Calculated properties

[HSE12s] orthorhombic AuKSe (space group #63): computed energy band gap = 2.8 eV
[LDA] monoclinic ordered WS0.5Te1.5 (space group #6): density of states within about 0.4 eV of the Fermi energy = 0.276 states/eV per atom
[HSE] trigonal ZnPd2Mg6 (space group #164), silver on the magnesium site (Ag(Mg)) (next to 3 Mg, 3 Pd and 1 Zn), 1 in 24: density of states within about 0.4 eV of the Fermi energy = 0.251 states/eV per atom
[HISS] cubic CuBC4N4 (space group #215), fluorine on the carbon site (F(C)), 1 in 16: total magnetic moment per cell = 1 μ_B
[mBEEF] Pt2Al (space group Pnma), (100) surface, 5.4 Å film: density of states within about 0.2 eV of the Fermi energy = 0.569 states/eV per atom
[HSE] HfTaN (space group P4/nmm): density of states within about 0.4 eV of the Fermi energy = 0.343 states/eV per atom
[HSE] cubic AlCo2Sc (space group #221): formation enthalpy = -0.3 eV per atom
[HSE] orthorhombic CaSrGeS4 (space group #43): computed energy band gap = 3.3 eV
[r²SCAN] YIrO4 (space group P21/c): shortest interatomic distance = 1.923 angstrom
[r²SCAN] monoclinic AuPd3Ni3La2 (space group #8): ρ = 10.31 g/cm^3, average nearest-neighbor distance ⟨dNN⟩ = 2.701 angstrom, lattice parameter a = 9.065 angstrom, cell length b = 5.150 angstrom, c = 8.027 angstrom, lattice parameter β (conventional cell) = 123.5 deg
[r2SCAN+SOC] YScInAl (space group F-43m), (110) surface, 7.5 Å film: work function Φ = 3.8 eV
[HISS] monoclinic Zn5Mn2(001) surface (space group #15), 10.2 Å film (remark: not the ground state): density of states within about 0.2 eV of the Fermi energy = 0.304 states/eV per atom, spin polarisation of the electronic states near the Fermi level = -20.11 %, largest atomic spin magnetic moment = 4.575 μ_B